DFT results

[RPA@PBEsol//r2SCAN+rVV10] TiCl4 adsorbed on fluorinated monoclinic HfO2(001), with 7.6 bridging F per nm², coverage 0.95 per nm², intact (remark: not checked against measurements; one of several forms of this termination; the surface is metastable, as it has a lower form): binding energy to the surface (negative if bound) = -1.88 eV
[r2SCAN+rVV10] C2H2 adsorbed on Ir(111), with a quarter layer of O in fcc hollows (2×2), coverage 0.98 per nm², intact (remark: not checked against measurements; a bond of the surface opens): binding energy to the surface (negative if bound) = -3.11 eV
[rev-vdW-DF2//r2SCAN+rVV10] ZrBr4 on hydroxylated α-cristobalite SiO2(101) with 4.9 Q3 silanols per nm², associative (non-dissociative) adsorption at 0.61 nm⁻² (remark: the same calculation in r2SCAN+rVV10 missed its lab check): binding energy to the surface (negative if bound) = -0.80 eV
[RPBE-D3//r2SCAN+rVV10] H2 on hydroxylated β-phase Ga2O3(010), 5.8 terminal and 5.8 bridging OH per nm², associative (non-dissociative) adsorption at 0.73 nm⁻² (remark: not checked against measurements): binding energy to the surface (negative if bound) = -0.10 eV
[r2SCAN+rVV10//rev-vdW-DF2] CH3 on CH2CHCH2-precovered Mo(110) (2.7 CH2CHCH2/nm²), lateral cell area: 1.12 nm² (remark: the same calculation in rev-vdW-DF2 missed its lab check on clean surfaces): ΔE_ads (negative for stable adsorption) = -2.39 eV, change in adsorption energy relative to the clean surface (positive = weaker binding) = 0.26 eV
[rev-vdW-DF2] TiF4 on Ru(0001) with one hcp-hollow O per four surface Ru atoms in a (2×2) arrangement, associative (non-dissociative) adsorption at 0.99 nm⁻² (remark: not checked against measurements; a bond of the surface opens): binding energy to the surface (negative if bound) = -0.72 eV
[HSE06-D3//r2SCAN+rVV10] H2 on fluorinated cubic bixbyite In2O3(111) at 10.1 F nm⁻², associative (non-dissociative) adsorption at 0.56 nm⁻² (remark: not checked against measurements; one of several forms of this termination): binding energy to the surface (negative if bound) = -0.17 eV
[RPBE-D3//r2SCAN+rVV10] dicobalt hexacarbonyl tert-butylacetylene adsorbed on amorphous Al2O3 with 7.2 OH per nm², associative (non-dissociative) adsorption at 0.45 nm⁻² (remark: not checked against measurements; one small patch, and a learned potential made the glass; the surface is metastable, as it has a lower form): binding energy to the surface (negative if bound) = -1.06 eV
[rev-vdW-DF2] CHF3 on unpassivated TiN(100), associative (non-dissociative) adsorption at 0.86 nm⁻² (remark: the same calculation in r2SCAN+rVV10 missed its lab check; the program warned about an electronic state): binding energy to the surface (negative if bound) = -0.29 eV
[rev-vdW-DF2//r2SCAN+rVV10] AlMe2(OiPr) adsorbed on Si(100)-(2×1), with one F on each dimer atom, associative (non-dissociative) adsorption at 0.85 nm⁻² (remark: not checked against measurements; counts from the monomer, though the vapour can be largely dimers; at best metastable, as a reacted form is lower in r2SCAN+rVV10): binding energy to the surface (negative if bound) = -1.12 eV
[ωB97M-V//r2SCAN+rVV10] imidazole adsorbed on diamond(100)-(2×1), with one H on each dimer atom, associative (non-dissociative) adsorption at 0.99 nm⁻² (remark: not checked against measurements): binding energy to the surface (negative if bound) = -0.44 eV
[rev-vdW-DF2] AlMe2(OiPr) adsorbed on bare C54-TiSi2(001), associative (non-dissociative) adsorption at 0.64 nm⁻² (remark: not checked against measurements; the thin slab distorts; counts from the monomer, though the vapour can be largely dimers; the surface is metastable, as it has a lower form; a bond of the surface opens): binding energy to the surface (negative if bound) = -2.41 eV
[ωB97M-V//r2SCAN+rVV10] octafluorocyclobutane adsorbed on amorphous InGaZnO4 with 6.9 OH per nm², coverage 0.86 per nm², intact (remark: not checked against measurements; one small patch, and a learned potential made the glass; the surface is metastable, as it has a lower form): binding energy to the surface (negative if bound) = -0.56 eV
[rev-vdW-DF2] clean NiSi(010) with adsorbed CH4, face indexed in Pnma with b the shortest axis, associative (non-dissociative) adsorption at 0.89 nm⁻² (remark: not checked against measurements; the thin slab distorts; the surface is metastable, as it has a lower form): binding energy to the surface (negative if bound) = -0.12 eV
[rev-vdW-DF2//r2SCAN+rVV10] H2O adsorbed on hydroxylated MgO(111), with 13.1 bridging OH per nm², coverage 1.09 per nm², intact (remark: not checked against measurements): binding energy to the surface (negative if bound) = -0.47 eV
[ωB97M-V//r2SCAN+rVV10] GaMe3 adsorbed on GaN(0001), with OH on three in four of the top Ga atoms and H2O on the rest, associative (non-dissociative) adsorption at 0.95 nm⁻² (remark: not checked against measurements; the slab has an unscreened polarization field; the surface is metastable, as it has a lower form; a bond of the surface opens): binding energy to the surface (negative if bound) = -0.83 eV